Calculated properties

formula  symmetry  theory  result
O₆Rb₂TaU  Fm-3m, cubic  r2SCAN+U  energy above hull 12 meV/atom; density 7.77 g/cm³
CdINiO₆  P-31c, trigonal  DFT-r2SCAN  energy above hull 0.0 meV/atom; cohesive energy 3.46 eV/atom; density 6.12 g/cm³; formation energy with spin-orbit coupling -0.775 eV/atom